Computed values

orthorhombic C<sub>2</sub>H<sub>6</sub>Cl<sub>5</sub>SeTa (Cmc2<sub>1</sub>), biaxial ε<sub>∥</sub> = -2%, (001) plane; r2SCAN+D3(BJ); mean atomic volume: 16.8 A^3/atom
cubic barium hexaboride (BaB<sub>6</sub>) (Pm-3m); hybrid DFT (HSE06); ΔE<sub>f</sub>: -0.46 eV/atom [expt.: formation enthalpy = -79.6 kcal/mol (298 K)]